DFT results

formula	space group	case	theory	formation enthalpy [eV]
Mg$_{12}$AuIn$_{3}$	P4/mmm	neutral Au$_{\mathrm{Mg}}$ (site 2 of 5), 32-atom supercell, referenced to the pure elements	r2SCAN	-0.7